rhombohedral Ca3Ag2Al7 (R-3m), r2SCAN-optimized geometry; hybrid DFT (HSE06); ballistic conductance per area (across the (0001) plane) 0.318 ×10¹⁵ S/m²; ballistic conductance per area (across the (10-10) plane) 0.518 ×10¹⁵ S/m²; ballistic conductance per area (across the (11-20) plane) 0.534 ×10¹⁵ S/m²; ballistic conductance per area (across the (10-11) plane) 0.514 ×10¹⁵ S/m²
orthorhombic BaIn (Cmcm), r²SCAN geometry, c < a < b setting; LAK; ballistic conductance per area (across the (111) plane) 0.132 ×10¹⁵ S/m²
ZrCuGeAs (P4/nmm), r2SCAN structure; DFT (PBEsol); ballistic conductance per area (across the (001) plane) 0.120 ×10¹⁵ S/m²; ballistic conductance per area (across the (100) plane) 0.258 ×10¹⁵ S/m²; ballistic conductance per area (across the (110) plane) 0.220 ×10¹⁵ S/m²; ballistic conductance per area (across the (101) plane) 0.245 ×10¹⁵ S/m²; ballistic conductance per area (across the (111) plane) 0.216 ×10¹⁵ S/m²
TaOsTe4 (Pmn21), r2SCAN structure, axes a < b < c; hybrid DFT (HSE06) (remark: without dispersion, so weakly bound layers or chains may lie too far apart); ballistic conductance per area (across the (001) plane) 0.0362 ×10¹⁵ S/m²; ballistic conductance per area (across the (100) plane) 0.205 ×10¹⁵ S/m²; ballistic conductance per area (across the (010) plane) 0.0691 ×10¹⁵ S/m²; ballistic conductance per area (across the (110) plane) 0.197 ×10¹⁵ S/m²; ballistic conductance per area (across the (101) plane) 0.198 ×10¹⁵ S/m²; ballistic conductance per area (across the (011) plane) 0.0601 ×10¹⁵ S/m²
tetragonal Ni2B (I4/mcm); TASK (remark: not checked against measurements); ballistic conductance per area (across the (001) plane) 1.10 ×10¹⁵ S/m²; ballistic conductance per area (across the (100) plane) 0.824 ×10¹⁵ S/m²; ballistic conductance per area (across the (110) plane) 0.886 ×10¹⁵ S/m²; ballistic conductance per area (across the (101) plane) 1.04 ×10¹⁵ S/m²; ballistic conductance per area (across the (111) plane) 1.02 ×10¹⁵ S/m²; ballistic conductance per area (mean over all planes) 0.973 ×10¹⁵ S/m²
hexagonal Zr2NiP2 (P6_3/mmc), r2SCAN-optimized geometry; hybrid DFT (HSE06); ballistic conductance per area (across the (0001) plane) 0.169 ×10¹⁵ S/m²; ballistic conductance per area (across the (10-10) plane) 0.175 ×10¹⁵ S/m²; ballistic conductance per area (across the (11-20) plane) 0.172 ×10¹⁵ S/m²; ballistic conductance per area (across the (10-11) plane) 0.176 ×10¹⁵ S/m²
orthorhombic Sc4NCl6 (Pbam), r²SCAN geometry, c < a < b setting; DFT (r2SCAN); ballistic conductance per area (across the (001) plane) 0.302 ×10¹⁵ S/m²; ballistic conductance per area (across the (100) plane) 0.0407 ×10¹⁵ S/m²; ballistic conductance per area (across the (010) plane) 0.0406 ×10¹⁵ S/m²; ballistic conductance per area (across the (110) plane) 0.0397 ×10¹⁵ S/m²; ballistic conductance per area (across the (101) plane) 0.290 ×10¹⁵ S/m²; ballistic conductance per area (across the (011) plane) 0.290 ×10¹⁵ S/m²
tetragonal Pt5ZnP (P4/mmm), r2SCAN-optimized geometry; DFT (r2SCAN); ballistic conductance per area (across the (001) plane) 0.487 ×10¹⁵ S/m²; ballistic conductance per area (across the (100) plane) 0.495 ×10¹⁵ S/m²; ballistic conductance per area (across the (110) plane) 0.498 ×10¹⁵ S/m²; ballistic conductance per area (across the (101) plane) 0.505 ×10¹⁵ S/m²; ballistic conductance per area (across the (111) plane) 0.507 ×10¹⁵ S/m²
α-Ti3AlC2; DFT (r2SCAN) (remark: not checked against measurements); ballistic conductance per area (across the (0001) plane) 0.169 ×10¹⁵ S/m²; ballistic conductance per area (across the (10-10) plane) 0.451 ×10¹⁵ S/m²; ballistic conductance per area (across the (11-20) plane) 0.437 ×10¹⁵ S/m²; ballistic conductance per area (across the (10-11) plane) 0.448 ×10¹⁵ S/m²; ballistic conductance per area (mean over all planes) 0.373 ×10¹⁵ S/m²
Lu3Cu3Ga8 (Immm), r2SCAN structure, axes a < b < c; DFT (r2SCAN); ballistic conductance per area (across the (111) plane) 0.310 ×10¹⁵ S/m²
rhombohedral SnMo6Se8 (R-3), r2SCAN-optimized geometry; DFT (PBEsol); ballistic conductance per area (across the (0001) plane) 0.155 ×10¹⁵ S/m²; ballistic conductance per area (across the (10-10) plane) 0.122 ×10¹⁵ S/m²; ballistic conductance per area (across the (11-20) plane) 0.121 ×10¹⁵ S/m²; ballistic conductance per area (across the (10-11) plane) 0.136 ×10¹⁵ S/m²
orthorhombic YPtGe (Pnma), r2SCAN-optimized geometry with lattice parameters b < a < c; DFT (r2SCAN); ballistic conductance per area (across the (001) plane) 0.343 ×10¹⁵ S/m²; ballistic conductance per area (across the (100) plane) 0.387 ×10¹⁵ S/m²; ballistic conductance per area (across the (010) plane) 0.544 ×10¹⁵ S/m²; ballistic conductance per area (across the (110) plane) 0.501 ×10¹⁵ S/m²; ballistic conductance per area (across the (101) plane) 0.370 ×10¹⁵ S/m²; ballistic conductance per area (across the (011) plane) 0.508 ×10¹⁵ S/m²
cubic LiPt7 (Fm-3m); LAK (remark: not checked against measurements); ballistic conductance per area (across the (001) plane) 1.37 ×10¹⁵ S/m²; ballistic conductance per area (across the (110) plane) 1.37 ×10¹⁵ S/m²; ballistic conductance per area (across the (111) plane) 1.29 ×10¹⁵ S/m²; ballistic conductance per area (mean over all planes) 1.37 ×10¹⁵ S/m²
cubic LiIrAl2 (Fm-3m); DFT (PBEsol) (remark: not checked against measurements); ballistic conductance per area (across the (001) plane) 0.899 ×10¹⁵ S/m²; ballistic conductance per area (across the (110) plane) 0.887 ×10¹⁵ S/m²; ballistic conductance per area (across the (111) plane) 0.873 ×10¹⁵ S/m²; ballistic conductance per area (mean over all planes) 0.891 ×10¹⁵ S/m²
orthorhombic LaZn4 (Cmcm), r²SCAN geometry, c < a < b setting; hybrid DFT (HSE06); ballistic conductance per area (across the (001) plane) 0.474 ×10¹⁵ S/m²; ballistic conductance per area (across the (100) plane) 0.411 ×10¹⁵ S/m²; ballistic conductance per area (across the (010) plane) 0.401 ×10¹⁵ S/m²; ballistic conductance per area (across the (110) plane) 0.406 ×10¹⁵ S/m²; ballistic conductance per area (across the (101) plane) 0.445 ×10¹⁵ S/m²; ballistic conductance per area (across the (011) plane) 0.464 ×10¹⁵ S/m²
orthorhombic Lu2Ir3Si5 (Ibam), r²SCAN geometry, c < a < b setting; DFT (PBEsol); ballistic conductance per area (across the (111) plane) 0.279 ×10¹⁵ S/m²
Al2CuMg (Cmcm); hybrid DFT (HSE06) (remark: not checked against measurements); ballistic conductance per area (across the (001) plane) 0.661 ×10¹⁵ S/m²; ballistic conductance per area (across the (100) plane) 0.622 ×10¹⁵ S/m²; ballistic conductance per area (across the (010) plane) 0.492 ×10¹⁵ S/m²; ballistic conductance per area (across the (110) plane) 0.620 ×10¹⁵ S/m²; ballistic conductance per area (across the (101) plane) 0.668 ×10¹⁵ S/m²; ballistic conductance per area (across the (011) plane) 0.635 ×10¹⁵ S/m²
orthorhombic Ba2MgIr4Ge4 (Cmcm), r2SCAN-optimized geometry with lattice parameters b < a < c; DFT (r2SCAN); ballistic conductance per area (across the (001) plane) 0.273 ×10¹⁵ S/m²; ballistic conductance per area (across the (100) plane) 0.262 ×10¹⁵ S/m²; ballistic conductance per area (across the (010) plane) 0.0824 ×10¹⁵ S/m²; ballistic conductance per area (across the (110) plane) 0.157 ×10¹⁵ S/m²; ballistic conductance per area (across the (101) plane) 0.271 ×10¹⁵ S/m²; ballistic conductance per area (across the (011) plane) 0.161 ×10¹⁵ S/m²
hexagonal SrHgSn (P6_3mc), r2SCAN-optimized geometry; DFT (r2SCAN) (remark: its Fermi surface is small, so slight doping could change this greatly); ballistic conductance per area (across the (0001) plane) 0.0396 ×10¹⁵ S/m²; ballistic conductance per area (across the (10-10) plane) 0.0524 ×10¹⁵ S/m²; ballistic conductance per area (across the (11-20) plane) 0.0521 ×10¹⁵ S/m²; ballistic conductance per area (across the (10-11) plane) 0.0499 ×10¹⁵ S/m²
Mg2Ir5B2As (P4/mbm), r2SCAN structure; LAK; ballistic conductance per area (across the (001) plane) 0.646 ×10¹⁵ S/m²; ballistic conductance per area (across the (100) plane) 0.294 ×10¹⁵ S/m²; ballistic conductance per area (across the (110) plane) 0.292 ×10¹⁵ S/m²; ballistic conductance per area (across the (101) plane) 0.620 ×10¹⁵ S/m²; ballistic conductance per area (across the (111) plane) 0.599 ×10¹⁵ S/m²
FeB-type ZrSi, r2SCAN-optimized geometry with lattice parameters b < c < a; r2SCAN + spin-orbit coupling; ballistic conductance per area (across the (111) plane) 0.236 ×10¹⁵ S/m²
tetragonal Ca2Pd3Sb4 (I4/mmm), r2SCAN-optimized geometry; DFT (PBEsol); ballistic conductance per area (across the (001) plane) 0.156 ×10¹⁵ S/m²; ballistic conductance per area (across the (100) plane) 0.428 ×10¹⁵ S/m²; ballistic conductance per area (across the (110) plane) 0.468 ×10¹⁵ S/m²; ballistic conductance per area (across the (101) plane) 0.428 ×10¹⁵ S/m²; ballistic conductance per area (across the (111) plane) 0.467 ×10¹⁵ S/m²
orthorhombic YPb2 (Cmcm), r²SCAN geometry, c < a < b setting; hybrid DFT (HSE06); ballistic conductance per area (across the (001) plane) 0.600 ×10¹⁵ S/m²; ballistic conductance per area (across the (100) plane) 0.463 ×10¹⁵ S/m²; ballistic conductance per area (across the (010) plane) 0.402 ×10¹⁵ S/m²; ballistic conductance per area (across the (110) plane) 0.461 ×10¹⁵ S/m²; ballistic conductance per area (across the (101) plane) 0.518 ×10¹⁵ S/m²; ballistic conductance per area (across the (011) plane) 0.593 ×10¹⁵ S/m²
orthorhombic CaCuIn2 (Cmcm), structure optimized with r2SCAN, axes chosen so that b > c > a; DFT (PBEsol); ballistic conductance per area (across the (111) plane) 0.422 ×10¹⁵ S/m²